First-principles data

ωB97M-V//ωB97X-D3(BJ) run on dissociation of SnBr4 into SnBr3 and Br in the gas phase (remark: not checked against measurements) finished: D_0 = 2.88 eV
B2GP-PLYP-D3(BJ)//ωB97X-D3(BJ) run on Pt–S bond in gas-phase PtS (remark: not checked against measurements; includes a large, rough spin-orbit shift; a ground state's spin is unsure) finished: D_0 = 4.12 eV
B2GP-PLYP-D3(BJ)//ωB97X-D3(BJ) run on gas-phase dissociation SeH(vinyl) → SeH + C2H3 (remark: not checked against measurements) finished: D_0 = 3.07 eV
B2GP-PLYP-D3(BJ)//ωB97X-D3(BJ) run on gas-phase dissociation ZnMe(SiCl3) → ZnMe + SiCl3 (remark: not checked against measurements) finished: D_0 = 3.07 eV
PBE0-D3(BJ)//ωB97X-D3(BJ) run on the gas-phase dissociation NbCl5(OH2) → NbCl4(OH2) + Cl (remark: not checked against measurements) finished: D_0 = 2.87 eV
B2GP-PLYP-D3(BJ)//ωB97X-D3(BJ) run on gas-phase dissociation Ir(hfac)(C2H4) → Ir(hfac) + C2H4, hfac: hexafluoroacetylacetonato (remark: not checked against measurements) finished: D_0 = 2.55 eV
CCSD(T)//ωB97X-D3(BJ) run on gas-phase dissociation ZnCl(OMe) → ZnCl + OCH3 (remark: not checked against measurements) finished: D_0 = 3.68 eV
B2GP-PLYP-D3(BJ)//ωB97X-D3(BJ) run on gas-phase dissociation Zr(MeCp)Me → Zr(MeCp) + CH3 (remark: not checked against measurements; a ground state's spin is unsure; an electronic state is unsure) finished: D_0 = 3.30 eV
CCSD(T)//ωB97X-D3(BJ) run on dissociation of SiHClBrI into SiClBrI and H in the gas phase (remark: not checked against measurements) finished: D_0 = 3.74 eV
r²SCAN-D4//ωB97X-D3(BJ) run on dissociation of SnHI into SnI and H in the gas phase (remark: not checked against measurements) finished: D_0 = 2.41 eV
PBE0-D3(BJ)//ωB97X-D3(BJ) run on gas-phase dissociation HfF4(thf) → HfF4 + THF, thf: tetrahydrofuran (remark: not checked against measurements) finished: D_0 = 0.96 eV
B2GP-PLYP-D3(BJ)//ωB97X-D3(BJ) run on gas-phase dissociation AlMe3(py) → AlMe3 + pyridine, py: pyridine (remark: not checked against measurements) finished: D_0 = 1.13 eV
PBE0-D3(BJ)//ωB97X-D3(BJ) run on dissociation of RhI3 into RhI2 and I in the gas phase (remark: not checked against measurements; includes a large, rough spin-orbit shift; a ground state's spin is unsure) finished: D_0 = 1.55 eV
B2GP-PLYP-D3(BJ)//ωB97X-D3(BJ) run on dissociation of MoCl3I into MoCl2I and Cl in the gas phase (remark: not checked against measurements) finished: D_0 = 3.58 eV
B2GP-PLYP-D3(BJ)//ωB97X-D3(BJ) run on dissociation of SiHCl2 into SiCl2 and H in the gas phase (remark: not checked against measurements) finished: D_0 = 1.99 eV
B2GP-PLYP-D3(BJ)//ωB97X-D3(BJ) run on dissociation of ZrI4 into ZrI3 and I in the gas phase (remark: not checked against measurements) finished: D_0 = 3.64 eV
B2GP-PLYP-D3(BJ)//ωB97X-D3(BJ) run on gas-phase dissociation AlBr3(OMe2) → AlBr2(OMe2) + Br (remark: not checked against measurements) finished: D_0 = 4.54 eV
PBE0-D3(BJ)//ωB97X-D3(BJ) run on the gas-phase dissociation Se(NH2)(OiPr) → Se(OiPr) + NH2 (remark: not checked against measurements) finished: D_0 = 2.52 eV
ωB97M-V//ωB97X-D3(BJ) run on dissociation of ZrOBr2 into ZrBr2 and O in the gas phase (remark: not checked against measurements) finished: D_0 = 7.56 eV
ωB97M-V//ωB97X-D3(BJ) run on removal of CO from gaseous MnH(CO)5 to leave MnH(CO)4 (remark: not checked against measurements) finished: D_0 = 1.71 eV
B2GP-PLYP-D3(BJ)//ωB97X-D3(BJ) run on gas-phase dissociation ZnCl(acac) → Zn(acac) + Cl, acac: acetylacetonato (remark: not checked against measurements) finished: D_0 = 4.54 eV
ωB97M-V//ωB97X-D3(BJ) run on removal of H2O from gaseous BCl(OH2) to leave BCl (remark: not checked against measurements) finished: D_0 = 0.10 eV
PBE0-D3(BJ)//ωB97X-D3(BJ) run on dissociation of RuOBr2 into RuBr2 and O in the gas phase (remark: not checked against measurements; a ground state's spin is unsure) finished: D_0 = 4.11 eV
B2GP-PLYP-D3(BJ)//ωB97X-D3(BJ) run on gas-phase dissociation Nb(NtBu)H3 → Nb(NtBu)H2 + H (remark: not checked against measurements) finished: D_0 = 3.03 eV
ωB97M-V//ωB97X-D3(BJ) run on gas-phase dissociation Mo(cod) → Mo + cod, cod: 1,5-cyclooctadiene (remark: not checked against measurements) finished: D_0 = 1.56 eV
ωB97M-V//ωB97X-D3(BJ) run on gas-phase dissociation AlCl2(OPh) → AlCl(OPh) + Cl (remark: not checked against measurements) finished: D_0 = 5.09 eV
r²SCAN-D4//ωB97X-D3(BJ) run on removal of NH2 from gaseous PH2(NH2) to leave PH2 (remark: not checked against measurements) finished: D_0 = 2.95 eV
r²SCAN-D4//ωB97X-D3(BJ) run on gas-phase dissociation SiF2(SMe) → SiF(SMe) + F (remark: not checked against measurements) finished: D_0 = 4.85 eV
ωB97M-V//ωB97X-D3(BJ) run on gas-phase dissociation Ti(OMe)3(SMe) → Ti(OMe)3 + SMe (remark: not checked against measurements) finished: D_0 = 2.71 eV
ωB97M-V//ωB97X-D3(BJ) run on gas-phase dissociation CuCp(C2Me2) → CuCp + MeC≡CMe, C2Me2: 2-butyne (remark: not checked against measurements) finished: D_0 = 1.57 eV
PBE0-D3(BJ)//ωB97X-D3(BJ) run on gas-phase dissociation Ru(NMe2)3 → Ru(NMe2)2 + NMe2 (remark: not checked against measurements) finished: D_0 = 2.98 eV
B2GP-PLYP-D3(BJ)//ωB97X-D3(BJ) run on gas-phase dissociation Rh(EtCp)2 → Rh(EtCp) + EtCp (remark: not checked against measurements) finished: D_0 = 4.26 eV